Calculations on NaPSe3 [C2/m] with WC (remark: doubtful: it includes the strain energy of another functional's geometry) yield an enthalpy of formation of -0.4 eV/atom.

With r2SCAN, we obtain for CaZnP (calcium zinc phosphide) [C2/m] an enthalpy of formation of -0.9 eV/atom.

With PET-OMat-S (machine-learned potential), we obtain for CuGe4 (copper germanide) [P3_121] an enthalpy of formation of 0.2 eV/atom.

With r2SCAN+rVV10, we obtain for ZrTiS2Se2 [P2/m] (remark: doubtful: it includes the strain energy of another functional's geometry) an enthalpy of formation of -1.5 eV/atom.

With LDA, we obtain for Ca3PtAl3Sn2 intermetallic [P-62m] (remark: doubtful: it includes the strain energy of another functional's geometry) an enthalpy of formation of -0.7 eV/atom.

Calculations on Mg6SSe5 [C2/m] with r2SCAN yield an enthalpy of formation of -1.5 eV/atom.

With vdW-DF-C09, we obtain for Nb2MoNi intermetallic [P4/mmm] (remark: doubtful: it includes the strain energy of another functional's geometry) an enthalpy of formation of -0.1 eV/atom.

With HSE06, we obtain for YRuO4 (yttrium ruthenium oxide) [P2_1/c] (remark: doubtful: it includes the strain energy of another functional's geometry) an enthalpy of formation of -2.0 eV/atom.

Calculations on CuRhF6 (copper rhodium fluoride) [P-31c] with HSE06 yield an enthalpy of formation of -1.6 eV/atom.

Calculations on Zr4AsN2S [P-6m2] with PET-OMat-S (machine-learned potential) yield an enthalpy of formation of -1.5 eV/atom.

Calculations on InSnBi intermetallic [I4mm] with SOGGA (remark: doubtful: it includes the strain energy of another functional's geometry) yield an enthalpy of formation of 0.0 eV/atom.

With PBEsol, we obtain for a sheet of Hf4S4TeSe3 an enthalpy of formation of -1.4 eV/atom.

Calculations on Ti3Ru intermetallic [Cmcm] with OFR2 (remark: doubtful: it includes the strain energy of another functional's geometry) yield an enthalpy of formation of -0.4 eV/atom.

With r2SCAN+rVV10, we obtain for CoMoAs2 (cobalt molybdenum arsenide) [P6_3/mmc] (remark: doubtful: it includes the strain energy of another functional's geometry) an enthalpy of formation of -0.3 eV/atom.

With r2SCAN+rVV10, we obtain for MnAg3Se4 [I-42m] (remark: doubtful: it includes the strain energy of another functional's geometry) an enthalpy of formation of -0.2 eV/atom.

Calculations on BaSrIrGa [R3m] with PET-OMAD-S (machine-learned potential) yield an enthalpy of formation of -0.4 eV/atom.

With r2SCAN+SOC, we obtain for Ca3PdGa3Ge2 (calcium palladium gallium germanide) [P-62m] an enthalpy of formation of -0.7 eV/atom.

With optPBE-vdW, we obtain for SrCa2Nb3O9 [P-3m1] an enthalpy of formation of -3.0 eV/atom.

With SevenNet-l3i5 (machine-learned potential), we obtain for zirconium orthogermanate [P2_1/c] an enthalpy of formation of -2.4 eV/atom.

Calculations on Sr6Co2C6P5N [Pm] with r2SCAN+rVV10 yield an enthalpy of formation of -0.4 eV/atom.

Calculations on AgHg2GaSeS3 [Cm] with PBEsol yield an enthalpy of formation of -0.3 eV/atom.

With SCAN, we obtain for Nb2IrAl3 [P63/mmc] (remark: doubtful: it includes the strain energy of another functional's geometry) an enthalpy of formation of -0.8 eV/atom.

Calculations on TiSiSb [P4/nmm] with LDA (remark: doubtful: it includes the strain energy of another functional's geometry) yield an enthalpy of formation of -0.6 eV/atom.

Calculations on InAl3As3Sb [P3m1] with HSE06 yield an enthalpy of formation of -0.4 eV/atom.